DFT results

| Compound | System | Functional | Remark | Transition level above valence band of amorphous HfO2 (+1/0) [eV] | Transition level below conduction band of amorphous HfO2 (+1/0) [eV] | Transition level above valence band of amorphous SiO2 (+1/0) [eV] | Transition level below conduction band of amorphous SiO2 (+1/0) [eV] |
|---|---|---|---|---|---|---|---|
| interstitial O near the interface of amorphous HfO2 on amorphous SiO2 | 1.3 Å into the amorphous HfO2 from interface 1, bonded to 3 Hf at charge +1, bonded to 1 Hf + 1 Si at charge -2 | HSE06 hybrid DFT | one site in one model; the glass itself may hold the carrier; the defect moves or rebonds away from this site; this method missed its lab check | 0.33 | 5.22 | 1.15 | 6.33 |